La0.49Hf0.26Ba0.25O1.229N0.184 glass; r2SCAN+rVV10 (remark: a learned potential made the glass; this method failed its lab check; its conductivities tend to be low); κAF(300 K): 0.640 W/mK; thermal diffusivity at 300 K: 0.325 mm²/s
(SnO2)0.83(Ga2O3)0.088(In2O3)0.082 glass; r2SCAN+rVV10 (remark: a learned potential made the glass; this method failed its lab check; its conductivities tend to be low); κAF(300 K): 0.805 W/mK; thermal diffusivity at 300 K: 0.326 mm²/s
Ge10Te90 glass (at.%); r2SCAN+rVV10 (remark: a learned potential made the glass; this method failed its lab check; its conductivities tend to be low); κAF(300 K): 0.132 W/mK; thermal diffusivity at 300 K: 0.118 mm²/s
Ge21Te18S61 glass; r2SCAN+rVV10 (remark: a learned potential made the glass; this method failed its lab check; its conductivities tend to be low); κAF(300 K): 0.154 W/mK; thermal diffusivity at 300 K: 0.121 mm²/s
B47C7N46 glass (ρ = 3.114 g/cm³); r2SCAN+rVV10 (remark: a learned potential made the glass; the glass is under strong stress; this method failed its lab check; its conductivities tend to be low); κAF(300 K): 2.26 W/mK; thermal diffusivity at 300 K: 0.945 mm²/s
(In2O3)0.73(Ga2O3)0.27 glass; r2SCAN+rVV10 (remark: a learned potential made the glass; this method failed its lab check; its conductivities tend to be low); κAF(300 K): 0.762 W/mK; thermal diffusivity at 300 K: 0.308 mm²/s
Ge24Te40Se36 glass; r2SCAN+rVV10 (remark: a learned potential made the glass; this method failed its lab check; its conductivities tend to be low); κAF(300 K): 0.122 W/mK; thermal diffusivity at 300 K: 0.102 mm²/s
amorphous Ta59Al28Bi13 oxide; r2SCAN+rVV10 (remark: a learned potential made the glass; this method failed its lab check; its conductivities tend to be low); κAF(300 K): 0.634 W/mK; thermal diffusivity at 300 K: 0.296 mm²/s
(In2O3)0.379(ZnO)0.359(WO3)0.262 glass; r2SCAN+rVV10 (remark: a learned potential made the glass; this method failed its lab check; its conductivities tend to be low); κAF(300 K): 0.692 W/mK; thermal diffusivity at 300 K: 0.283 mm²/s
Si52N34H14 glass (at.%, ρ = 2.393 g/cm³); r2SCAN+rVV10 (remark: a learned potential made the glass; this method failed its lab check; its conductivities tend to be low); κAF(300 K): 0.827 W/mK; thermal diffusivity at 300 K: 0.458 mm²/s
Si62N38 glass (at.%, ρ = 2.821 g/cm³); r2SCAN+rVV10 (remark: a learned potential made the glass; this method failed its lab check; its conductivities tend to be low); κAF(300 K): 1.00 W/mK; thermal diffusivity at 300 K: 0.506 mm²/s
amorphous Ge27As19Te54; r2SCAN+rVV10 (remark: a learned potential made the glass; this method failed its lab check; its conductivities tend to be low); κAF(300 K): 0.134 W/mK; thermal diffusivity at 300 K: 0.109 mm²/s